First-principles data

## Ir(EtCp)(chd) adsorbed on Ir(111) precovered with 5.0 O per nm², 1.61 nm² cell, chd: 1,3-cyclohexadiene
rev-vdW-DF2 results
remark: an adsorbed state may be short-lived
nearest surface Ir distance from adsorbate C: 2.33 Å
longest C–C bond in the adsorbed species: 1.54 Å
length of the longest Ir-C bond within the adsorbed species: 2.41 Å